Simulation summary

r²SCAN+rVV10 gives a C atom (in C6H18N3O3Zr; bonded to 2 H, N and O) of the adsorbed product of the step O-Zr(NMe2)3* + O3 → O-Zr(NMe2)2(NMeCH2-OOOH)* (earlier: Zr(NMe2)4 binds at O-H and loses NMe2 as HNMe2) on hydroxylated α-cristobalite SiO2(101) (single silanols, 4.9 OH/nm²) (adsorption density 0.61 nm⁻²) (remark: the product may have lower forms) a bond length C-H of 1.10 Å, a bond length C-N of 1.40 Å, a bond length C-O of 1.49 Å and a height above the adsorbate-free surface's top heavy atom of 2.9 Å.